Task: estimate the r²SCAN shifted to the HSE06 gap result for BaIrO5 (P-1).
Answer: refractive index at long wavelengths 3.13, electronic permittivity 9.77, refractive index at 589 nm 3.68, birefringence at long wavelengths 0.581, birefringence at 589 nm 2.092 and onset of direct absorption at 1 per μm 1.53 eV

Task: estimate the r²SCAN shifted to the HSE06 gap result for K<sub>2</sub>Sm<sub>2</sub>IrO<sub>7</sub> (No. 167).
Answer: refractive index at long wavelengths 2.27, electronic permittivity 5.16, refractive index at 589 nm 3.03, birefringence at long wavelengths 0.093, birefringence at 589 nm 0.150 and onset of direct absorption at 1 per μm 2.06 eV

Q: What does r²SCAN shifted to the HSE06 gap give for Fr<sub>2</sub>PuO<sub>4</sub> (No. 139)?
A: The refractive index at long wavelengths is 2.02, the electronic permittivity is 4.08, the refractive index at 589 nm is 2.11, the birefringence at long wavelengths is 0.011, the birefringence at 589 nm is 0.058 and the onset of direct absorption at 1 per μm is 2.59 eV.

Q: What does r²SCAN+rVV10 shifted to the HSE06 gap give for Cs4AuI2Br (P2/m)?
A: The refractive index at long wavelengths is 1.79, the electronic permittivity is 3.19, the refractive index at 589 nm is 1.85, the birefringence at long wavelengths is 0.003, the birefringence at 589 nm is 0.005 and the Abbe number is 17.